- orthorhombic CSnPb2 [#31]: PET-OMat-S (machine-learned potential) largest normal-mode wavenumber at the simulation cell's Brillouin-zone center 518.6 cm⁻¹
- SnGeSc4Te8 [C222]: SevenNet-l3i5 (machine-learned potential) largest normal-mode wavenumber at the simulation cell's Brillouin-zone center 202.6 cm⁻¹, alloy formation enthalpy from the I-4m2 parent compounds GeSc2Te4 and SnSc2Te4 0.165 meV atom⁻¹
- Mg2Sn3GeO6 [Cm]: SevenNet-l3i5 (machine-learned potential) largest normal-mode wavenumber at the simulation cell's Brillouin-zone center 540.5 cm⁻¹
- tetragonal Ba2Ni3PdP8 [#115]: HSE06 largest normal-mode wavenumber at the simulation cell's Brillouin-zone center 474.2 cm⁻¹
- orthorhombic ordered Ba0.5Sr0.5RuO3 [#44]: MACE-MPA-0 (machine-learned potential) largest normal-mode wavenumber at the simulation cell's Brillouin-zone center 568.2 cm⁻¹
- tetragonal Cu4NiAgAl6 [#139]: PET-OMat-S (machine-learned potential) largest normal-mode wavenumber at the simulation cell's Brillouin-zone center 319.1 cm⁻¹
- triclinic RbNbI4Cl2 [#2]: PET-OMAD-S (machine-learned potential) largest normal-mode wavenumber at the simulation cell's Brillouin-zone center 322.3 cm⁻¹
- monoclinic As4O2SeS3 [#8]: SevenNet-0+D3(BJ) (machine-learned potential) largest normal-mode wavenumber at the simulation cell's Brillouin-zone center 623.2 cm⁻¹
- monoclinic SbAs3Se8 [#8]: PET-MAD-S 1.6+D3(BJ) (machine-learned potential) largest normal-mode wavenumber at the simulation cell's Brillouin-zone center 279.1 cm⁻¹, alloy formation enthalpy from the C2/m parent compounds AsSe2 and SbSe2 5.147 meV atom⁻¹
- rhombohedral AgHg3BiO6 [#167]: SevenNet-l3i5+D3(BJ) (machine-learned potential) largest normal-mode wavenumber at the simulation cell's Brillouin-zone center 524.2 cm⁻¹
- monoclinic ordered Mg0.25Zn0.75S0.5Se0.5 [#6]: PBEsol largest normal-mode wavenumber at the simulation cell's Brillouin-zone center 353.9 cm⁻¹, alloy formation enthalpy from the Pmn21 parent compounds Zn2SSe and Mg2SSe 0.450 meV atom⁻¹
- CaMg3CuSe5 [Imm2]: PET-MAD-S 1.6 (machine-learned potential) largest normal-mode wavenumber at the simulation cell's Brillouin-zone center 283.5 cm⁻¹
- cubic Hf4Zr4Ir4CoNi3 [#215]: SevenNet-l3i5 (machine-learned potential) largest normal-mode wavenumber at the simulation cell's Brillouin-zone center 184.4 cm⁻¹, alloy formation enthalpy from the F-43m parent compounds HfZrIrCo and HfZrIrNi -4.356 meV atom⁻¹
- rhombohedral CoNi5Al9 [#146]: EAM (force field) largest normal-mode wavenumber at the simulation cell's Brillouin-zone center 330.6 cm⁻¹, alloy formation enthalpy from the P-3m1 parent compounds Co2Al3 and Ni2Al3 0.245 meV atom⁻¹
- tetragonal PdAuCu4Al6 [#139]: SevenNet-l3i5 (machine-learned potential) largest normal-mode wavenumber at the simulation cell's Brillouin-zone center 273.1 cm⁻¹
- Rb4ICl7 [Amm2]: MACE-MPA-0 (machine-learned potential) largest normal-mode wavenumber at the simulation cell's Brillouin-zone center 330.3 cm⁻¹